DFT results

crystal; symmetry; system; experimental value; theory; remark; result
hexagonal GaS; P6̄m2, No. 187; -; GaS (hexagonal layered, P63/mmc): smallest direct gap = 3.1 eV; HSE06@PBE; -; theoretical direct band gap 2.503 eV
AlB2-type MgB2; P6/mmm; +4.5% uniaxial strain along [1-100]; -; PBE; without LO-TO splitting; maximum zone-center phonon frequency (no LO-TO splitting) 678 cm⁻¹